According to r²SCAN+rVV10, SrZnSe2 in P-4m2 has a m_h* along the lightest direction of 1.42 m₀, a largest principal effective mass of holes of 1.60 m₀, a depth of the highest opposite-spin valence state below the valence band maximum of 0.00 eV and a VB1–VB2 splitting at the VBM of 0.00 eV.
At the r²SCAN+rVV10 level, Al2TeS5 in P1 shows a m_h* along the lightest direction of 1.50 m₀, a largest principal effective mass of holes of 10.2 m₀, a depth of the highest opposite-spin valence state below the valence band maximum of 0.00 eV and a VB1–VB2 splitting at the VBM of 0.35 eV.
According to r²SCAN+U+rVV10, 2H-SrNiO3 has a m_h* along the lightest direction of 1.66 m₀, a largest principal effective mass of holes of 2.81 m₀, a depth of the highest opposite-spin valence state below the valence band maximum of 0.00 eV and a VB1–VB2 splitting at the VBM of 0.39 eV.